- an O vacancy near the interface of amorphous HfO2 on monolayer WSe2, 2.0 Å into the amorphous HfO2 from interface 1: TASK (remark: one site in one model; one charge is only metastable; the same calculation in HSE06 missed its lab check) transition level above valence band of monolayer WSe2 (+1/0) 1.75 eV